First-principles data

We ran HSE06 on phosphorus incorporated on the silicon sublattice (P_Si) in alpha-quartz SiO₂ (charge 0, spin 1/2, about C2 symmetry, nucleus: P with 4 O at 1.59 to 1.67 Å, part of the defect and with the most spin) (remark: this charge is never the stable one; the isotropic part lacks core polarization) and found that its isotropic ³¹P hyperfine coupling constant is 3142 MHz and its anisotropic part of the ³¹P hyperfine tensor, (A∥ − a_iso)/2 is 138 MHz.

We ran r2SCAN on HSE06 geometries on the gallium vacancy (V_Ga) in cubic GaP (charge -2, spin 1/2, about C3v symmetry, nucleus: P with 4 Ga at 2.36 to 2.39 Å, 3.83 Å from the atom with the most spin, mean of 3 alike) (remark: the isotropic part lacks core polarization) and found that its isotropic ³¹P hyperfine coupling constant is 50.1 MHz and its anisotropic part of the ³¹P hyperfine tensor, (A∥ − a_iso)/2 is 16.5 MHz.

We ran r2SCAN on HSE06 geometries on the phosphorus–carbon complex (P_Si–C_N) in β-Si₃N₄ (charge -1, spin 1/2, on the N site with 3 Si at a mean 1.74 Å, about Cs symmetry, nucleus: P with 1 C at 1.71 Å and 3 N at 1.73 to 1.82 Å, part of the defect and with the most spin) (remark: this charge is never the stable one; the isotropic part lacks core polarization) and found that its isotropic ³¹P hyperfine coupling constant is 2903 MHz and its anisotropic part of the ³¹P hyperfine tensor, (A∥ − a_iso)/2 is 112 MHz.

We ran r2SCAN on HSE06 geometries on the indium vacancy (V_In) in zinc-blende InP (charge -2, spin 1/2, about C3v symmetry, nucleus: P with 4 In at 2.56 to 2.58 Å, 4.08 Å from the atom with the most spin, mean of 3 alike) (remark: the isotropic part lacks core polarization) and found that its isotropic ³¹P hyperfine coupling constant is 40.3 MHz and its anisotropic part of the ³¹P hyperfine tensor, (A∥ − a_iso)/2 is 15.5 MHz.